[DFT-HSE06] tetragonal BiSr4P2 (I-42d): single-crystal elastic constant C33 = 81.01 GPa, single-crystal elastic constant C44 = 8.86 GPa, νH = 0.353
[DFT-PBEsol] SrMg3La2 (P4/mmm): single-crystal elastic constant C33 = 41.15 GPa, single-crystal elastic constant C44 = 30.93 GPa, νH = 0.243, polycrystalline longitudinal elastic wave velocity vl = 3.771 km/s, polycrystalline transverse sound velocity = 2.197 km/s, elastic Debye temperature θD = 229.7 K
[DFT-PBEsol] Sr2NiCu3Si2 (P3m1): single-crystal elastic constant C33 = 110.0 GPa, single-crystal elastic constant C44 = 16.92 GPa, νH = 0.289, polycrystalline longitudinal elastic wave velocity vl = 4.788 km/s, polycrystalline transverse sound velocity = 2.608 km/s, elastic Debye temperature θD = 325.8 K
[DFT-PBEsol] MgPt8 (I4/mmm): single-crystal elastic constant C33 = 340.4 GPa, single-crystal elastic constant C44 = 119.1 GPa, νH = 0.335, polycrystalline longitudinal elastic wave velocity vl = 4.410 km/s, polycrystalline transverse sound velocity = 2.199 km/s, elastic Debye temperature θD = 298.0 K
[DFT-PBEsol] hexagonal Ni3ZrGe2 (P63/mmc): single-crystal elastic constant C33 = 235.8 GPa, single-crystal elastic constant C44 = 59.21 GPa, νH = 0.367, polycrystalline longitudinal elastic wave velocity vl = 5.379 km/s, polycrystalline transverse sound velocity = 2.467 km/s, elastic Debye temperature θD = 347.2 K
[DFT-PBEsol] tetragonal Hf5Se4 (I4/m): single-crystal elastic constant C33 = 171.0 GPa, single-crystal elastic constant C44 = 70.99 GPa, νH = 0.270, polycrystalline longitudinal elastic wave velocity vl = 3.917 km/s, polycrystalline transverse sound velocity = 2.198 km/s, elastic Debye temperature θD = 265.8 K
[DFT-r2SCAN] hexagonal Co3RuLa2 (P63/mmc): single-crystal elastic constant C33 = 188.5 GPa, single-crystal elastic constant C44 = 20.65 GPa, νH = 0.394, polycrystalline longitudinal elastic wave velocity vl = 4.012 km/s, polycrystalline transverse sound velocity = 1.679 km/s, elastic Debye temperature θD = 221.9 K
[DFT-PBEsol] trigonal NbHfVC3 (P3m1): single-crystal elastic constant C33 = 545.6 GPa, single-crystal elastic constant C44 = 234.3 GPa, νH = 0.209, polycrystalline longitudinal elastic wave velocity vl = 7.843 km/s, polycrystalline transverse sound velocity = 4.757 km/s, elastic Debye temperature θD = 711.5 K
[DFT-HSE06] Mg5Zr4 (I4/mmm): single-crystal elastic constant C33 = 82.35 GPa, single-crystal elastic constant C44 = 63.35 GPa, νH = 0.249, polycrystalline longitudinal elastic wave velocity vl = 5.287 km/s, polycrystalline transverse sound velocity = 3.057 km/s, elastic Debye temperature θD = 356.5 K
[DFT-PBEsol] Sc3PdAg2 (P4/mmm): single-crystal elastic constant C33 = 125.0 GPa, single-crystal elastic constant C44 = 45.23 GPa, νH = 0.354, polycrystalline longitudinal elastic wave velocity vl = 4.630 km/s, polycrystalline transverse sound velocity = 2.199 km/s, elastic Debye temperature θD = 277.5 K
[DFT-PBEsol] tetragonal RuNb5 (P4/mmm): single-crystal elastic constant C33 = 327.3 GPa, single-crystal elastic constant C44 = 50.44 GPa, νH = 0.374, polycrystalline longitudinal elastic wave velocity vl = 5.513 km/s, polycrystalline transverse sound velocity = 2.470 km/s, elastic Debye temperature θD = 324.1 K
[DFT-PBEsol] tetragonal Mn2VNb (P4/mmm): single-crystal elastic constant C33 = 459.4 GPa, single-crystal elastic constant C44 = 71.95 GPa, νH = 0.323, polycrystalline longitudinal elastic wave velocity vl = 6.755 km/s, polycrystalline transverse sound velocity = 3.451 km/s, elastic Debye temperature θD = 493.8 K